Rh deposition on a Rh(211) substrate by thermal ALD with sequential CpRh(η2-C2H4)2 and HCOOH exposures, doses: 10 Pa for 2 s then 100 Pa for 10 s, with 5 s purges by a mean-field microkinetic model on rev-vdW-DF2 (worse than guessing on published processes) (remark: this model missed its lab check; every site acts as a step edge in the model; the precursor already loosens a ligand as it lands; the model has no sink for the precursor's carbon, so any that stays limits growth; no growth of Rh, with solid C favoured; that may be false, as this functional puts deposition too far uphill) => net Rh gain per ALD cycle at a substrate temperature of 100 °C 0.00 atoms/nm²